DFT results

alpha-Al2O3 [R-3c, No. 167], Zr–N complex (ZrAl–NO), charge -1, C1 symmetry, local vibrational mode: the only one by r²SCAN (remark: its lab check passed, but had no case like this; may lie within the host's longitudinal optical band) → harm. freq. 918 cm-1, harmonic vibrational frequency with the defect's ¹⁴N replaced by ¹⁵N 899 cm-1
wurtzite AlN, Pt substitutional on Al (PtAl), charge +1, 2 unpaired electrons, no free-carrier scattering, 1e20 defects/cm³ by PBEsol (partly with r2SCAN force constants) + T-matrix and Boltzmann transport (remark: the same calculation in r2SCAN missed its lab check on dopants that give free carriers; the defect's scattering is probably a little low; leaves out scattering by the defect's spin or reorientation) → average inverse phonon lifetime due to defects at 2 THz 280 ns⁻¹, average inverse phonon lifetime due to defects at 3 THz 130 ns⁻¹, average inverse phonon lifetime due to defects at 4 THz 53 ns⁻¹, average inverse phonon lifetime due to defects at 6 THz 87 ns⁻¹, average inverse phonon lifetime due to defects at 8 THz 110 ns⁻¹, average inverse phonon lifetime due to defects at 12 THz 140 ns⁻¹
amorphous In-Zn mixed oxide with a molar In-to-Zn ratio of 2:1, O atom (neighbours In at 2.07 Å (which has 5 O), In at 2.12 Å (5 O), In at 2.16 Å (5 O)), defect-free, quenched sample 7, 1 eV broadening, energy scale calibrated to ZnO's measured peak by LAK with a full core hole on r2SCAN geometries (remark: not checked against measurements; a learned potential made the glass) → O K-edge absorption cross section at the 1st of 5 peaks 0.95 Mb, absolute height of the 2nd of 5 peaks in the oxygen K-edge absorption spectrum 0.84 Mb, O K-edge XANES peak cross-section (peak 3 of 5) 0.75 Mb, O K-edge XAS intensity at the top of peak 4 of 5 (as a cross section) 0.43 Mb, O K-edge XAS intensity at the top of peak 5 of 5 (as a cross section) 0.37 Mb
As2Se3 (amorphous), reaction As-As + HF → As-F + H-As of one molecule with one As-As bond, at one 2.57 Å bond picked for a low transition state, with the attacked As bonded to 2 Se and 1 As, and the leaving As to 2 Se and 1 As at angles of 93° and 104° to the bond, at the transition state by r2SCAN+rVV10 (remark: a learned potential made the glass; other bonds change too; the highest of 2 saddles) → internuclear distance r(As–As), attacked atom to leaving atom 3.41 Å, distance of the molecule's fluorine atom from the attacked arsenic atom 3.35 Å, distance of the transferred hydrogen atom from the molecule's fluorine atom 0.97 Å, distance of the transferred hydrogen atom from the leaving arsenic atom 2.28 Å
atomic I adsorbed on Al/Rh-terminated RhAl(110) precovered with 6.9 Cl per nm², 1.01 nm² cell by RPBE//rev-vdW-DF2 (remark: the same calculation in rev-vdW-DF2 missed its lab check on clean surfaces) → adsorbate binding energy (negative = attractive) -1.65 eV, change in adsorption energy relative to the clean surface (positive = weaker binding) 0.88 eV
elementary step Si3H8* → SiH3SiH2SiH2* + H* on RuSi(110) (CsCl structure, Ru/Si termination) precovered with 7.2 Cl nm⁻², 0.97 nm² cell by harmonic transition-state theory on RPBE//rev-vdW-DF2 (remark: the surface itself rearranges; the layer rearranges into a higher form than its reference, and a lower one may exist; the barrier may be too high, as the path starts above the reactants' lowest state; the saddle has no imaginary mode on a rigid slab; the saddle is mainly another motion than the bond's breaking) → log₁₀(k_−1/s⁻¹), reverse step, per site with θ = 1 for each reacting adsorbate, T = 300 °C 13.1
bare Ta(110) surface, ordered monolayer of the sulfonic acid C6H6O3S (R-SO3H → RSO3* + ½ H2, R = phenyl), 3.72 molecules per nm², 2 per cell by BEEF-vdW on rev-vdW-DF2 geometries (remark: not checked against measurements) → Φ_bare 5.02 eV
in-plane Au diffusion at the Cu(111)/TiN(111) coincidence interface (Ti-terminated TiN), matched at 4:3 surface cells, rotated by 30°, TiN strained by -2.4% and -2.4% by RPBE (remark: the same calculation in r2SCAN missed its lab check; an idealized interface) → energy change on segregation from the lowest-energy site in bulk Cu (negative if energetically favourable) -0.26 eV
AlNb3 [Pm-3n, No. 223], free-standing (100) slab, 1.24 nm thick,, 9 atomic layers, both faces Al/Nb-terminated by r²SCAN (remark: magnetic here, unlike the bulk, perhaps spuriously; functionals differ widely on its moments) → largest atomic moment, m_max 0.22 μ_B, algebraically smallest magnetic moment on any atom (largest moment defined as positive) -0.15 μ_B, sum of local magnetic moments per 19-atom cell 0.16 μ_B
wurtzite GaN, Ca–Be complex (CaGa–BeGa), net spin 1 μB at charge +1 and 0 μB at charge 0 by r²SCAN (remark: one charge would lose its carrier to a band; such barriers missed their lab check, and real ones can be far lower) → ΔE_b for electron capture, q = +1 (classical, from potential energy curves along the configuration coordinate) 0.65 eV
a Ga vacancy near the interface of pseudomorphic Al0.5Ga0.5N on GaN(0001), 6.2 Å into the GaN from interface 1, the Ga face, (0001), of GaN against Al0.5Ga0.5N, at a site bonded to 4 N by r²SCAN (remark: one site in one model; one charge is only metastable; the defect moves or rebonds away from this site; the same calculation in HSE06 missed its lab check) → Fermi level position above the GaN VBM where the stable charge state changes between +4 and +3 -0.40 eV
amorphous In-Ga mixed oxide with a molar In-to-Ga ratio of 1:5, H atom (neighbours Ga at 1.67 Å (which has 4 O), Ga at 1.82 Å (4 O); nearest O at 2.35 and 2.46 Å) at an O vacancy with two H 3.9 and 4.1 Å away (charge 0; as two H on metals; the missing O was bonded to 3 Ga; the metals nearest to the vacant site are Ga at 2.1 Å, Ga at 2.1 Å, Ga at 2.8 Å, Ga at 2.9 Å and Ga at 2.9 Å) by LAK on r2SCAN geometries (remark: such values missed their lab check, which had only other elements; a learned potential made the glass; includes a lasting rearrangement of the glass) → ²H NMR quadrupolar coupling parameter C_Q 0.051 MHz, quadrupole asymmetry parameter η 0.69